Calculated properties

formula	space group	functional	theoretical energy gap [eV]	lab value
Sb₂O(SO₄)(TeO₃)	P-1	DFT (r2SCAN)	3.90	-
K6Pb2O5	P-1	DFT (r2SCAN)	2.53	-
BaGa₂GeS₆	P1	an optimally tuned hybrid with spin-orbit coupling	4.41	BaGa2GeS6 (trigonal, R3): band gap = 3.26 eV
Pb₄SnTeS₄	R3m	hybrid DFT (HSE06)	0.63	-
PbBPO5	P3121	DFT (r2SCAN)	5.02	-
thallium scandium molybdenum oxide TlScMo₂O₈	P-3m1	hybrid DFT (HSE06)	4.81	-
MnP-type RhAs	-	r2SCAN+rVV10	0.00	band gap = 0 eV (B31, a metal, no gap)
aluminum sulfide Al₂S₃	R-3c	DD-r2SCANH	3.80	Al2S3 (P61): band gap = 4.1 eV
nickel cobalt oxide Ni₂Co₃O₈	C2/m	DFT (r2SCAN)	0.00	-
Tl₃AsO₄	P6₃	hybrid DFT (HSE06)	3.38	-
AgCuAl2S4	I-4	hybrid DFT (HSE06)	3.04	-
brannerite-type ThTi₂O₆	-	hybrid DFT (HSE06)	4.72	-